DFT results

orthorhombic Ni2Si (Pnma, #62), Si-site vacancy; RPBE + transition-state theory with r²SCAN vibrations (remark: the same calculation in r2SCAN missed its lab check on diffusion in compounds; a lower path may exist); lg D of the migrating defect in the [001] direction (c axis), D in cm² s⁻¹, 300 °C: -19.8
one Ir atom on free-standing pristine monolayer 1H-MoS2, at 6% biaxial tension; HSE06+rVV10 on r²SCAN+rVV10 geometries (remark: not checked against measurements); penetration barrier through the sheet from the most stable site: 1.68 eV
gaseous CoCp(CO)(thf), thf: tetrahydrofuran; r²SCAN-D4//PBE0-D3(BJ) (remark: a ground state's spin is unsure); energy of the broken-symmetry singlet relative to the triplet: 9.8 kJ mol⁻¹
bare (111) surface of Cu2O, ordered monolayer of the carboxylic acid C19H38O2 (R-COOH → RCOO* + H*, R = octadecyl, H* on a surface anion); rev-vdW-DF2 (remark: this kind of calculation missed its lab check; a non-stoichiometric surface may be more stable; at one density or more, not every molecule is bonded to the surface; at one density or more, protons moved, so the layer isn't quite the equation's product; at one density or more, includes a rearrangement of the surface); optimal packing density in terms of energy per molecule, comparing 3.23 and 4.84: 3.23 molecules/nm²